Computed values

Crystal & Space group & Theory & Result \\
\hline
Rb2HfBr4F2 & C2/m & r²SCAN+SOC & band gap E_g including spin-orbit coupling (r2SCAN) 3.62 eV \\
IrSb & P63/mmc & HSE06 hybrid DFT & calculated band gap 0.0 eV \\